Formula; Space group; Theory; Net moment [μB per atom]
tetragonal PdBi2; -; r2SCAN; 0.00
SrCd2P2; P-3m1; r2SCAN; 0.00
Cs2TiF6; Fm-3m, cubic; PBE0; 0.00
HfOs; Pm-3m; r2SCAN; 0.00
Pd2AgSi; Cmcm; r2SCAN; 0.00
YbNi4B; P6/mmm, hexagonal; r2SCAN; 0.00
ScPt4Cd; F-43m, cubic; r2SCAN; 0.00
ScCoAl5; I4/mmm, tetragonal; r2SCAN; 0.00
NaCrBr3; P21/c; r²SCAN+rVV10; 0.80
LiNiRuF6; P312; r²SCAN+rVV10; 0.33
MoBS3; P-3m1; r²SCAN+rVV10; 0.00
TaCrP; P-62m, hexagonal; r2SCAN; 0.14